DFT results

Rb₃PdF₅ (space group P4/mbm); HSE06; electronic permittivity 2.21; refractive index 1.49; birefringence 0.024; reflectance below the gap 0.038; electronic polarisability 12.1 Å³ per formula unit
VPt3 (space group Pm-3m); r2SCAN; mean linear thermal expansion (100 K) 6.5 ppm/K; mean linear thermal expansion (200 K) 8.3 ppm/K; mean linear thermal expansion (300 K) 8.8 ppm/K; mean linear thermal expansion (400 K) 8.9 ppm/K; mean linear thermal expansion (500 K) 9.0 ppm/K; mean linear thermal expansion (700 K) 9.1 ppm/K